DFT-r2SCAN predicts that a Zn atom (bonded to 4 O; 3.14 Å from the defect) at interstitial H (charge +1; as a hydroxyl; nearest metals Ga at 2.5 Å, Zn at 2.7 Å, Zn at 2.7 Å, In at 2.8 Å and Zn at 2.8 Å) in amorphous InGaZnO4 cooled from the melt at 3 K/ps (remark: not checked against measurements; a learned potential made the glass; without the cell's charged background, about 0.2 eV higher per unit of positive charge; with the core hole its sign may differ) has an initial-state zinc 1s core-electron binding energy minus its mean value in the film without defects of -0.14 eV and an initial-state contribution to the Zn 1s binding energy shift, referenced to the same atom with no defect present of 0.01 eV.